Simulation summary

HSE06+D3 predicts that a sheet of WMoSSe3 (space group Pmc21) (1 layer) (remark: doubtful) has an IP of 5.9 eV.
DFT-HSE06 gives LiRhZn (space group Pm, No. 6) a calculated band gap of 0.0 eV.
DFT-r2SCAN gives the (100) facet of CoPt$_2$Ni (space group I4/mmm, No. 139) (7.5 Å thick film) a DOS within ~0.2 eV of E$_F$ of 0.934 states/eV per atom, a degree of spin polarisation around E$_F$ of -58.15 % and a maximum spin magnetic moment on a single atom of 2.297 μ_B.
PBEsol+D3(BJ) predicts that SiSbTe2S (space group P1) has a direction-averaged hole mass m$_h$ (harmonic mean) of 0.499 m_e.